rVV10 predicts that a nanosheet of 4Hb-TaS2 [P63/mmc] (3L) has a density of states within about 0.2 eV of the Fermi level of 0.587 states/eV per atom.